Computed values

C8H26Al2N4 (P-1); evGW0@r2SCAN; calculated band gap: 6.41 eV
ordered W0.75Mo0.25O3 (I4mm), +1.2% uniaxial strain along [100]; HSE06; calculated band gap: 1.44 eV
Na2Sc2As2O (I4/mmm); SCAN+rVV10; calculated band gap: 0.00 eV
TaNb3As2N2 (Cm), at 4.5 GPa; HSEsol; calculated band gap: 0.00 eV
Fe2Ga4NiY (R-3m); r²SCAN; calculated band gap: 0.00 eV
NbSnS2Se2 (C2/m); PBEsol+DMFT; calculated band gap: 0.00 eV
Al3AuIn2Se8 (P-4), on the lattice of AgAl3In2Se8; GW (G₀W₀@HSE06); calculated band gap: 1.66 eV
Cr2FeO8Sr (P-3m1), +1% uniaxial strain along [11-20]; mTASK; calculated band gap: 0.00 eV